Computed values

- monoclinic Ga2O3, Be on the Ga site, on the Ga site with 4 O neighbours at a mean 1.84 Å, net spin 2 μB at charge +1 and 1 μB at charge 0: DD-r²SCAN (remark: the same atoms are lower as another defect; the host also self-traps holes; such values missed their lab check) vertical photoionization energy (hole release from charge +1) 2.83 eV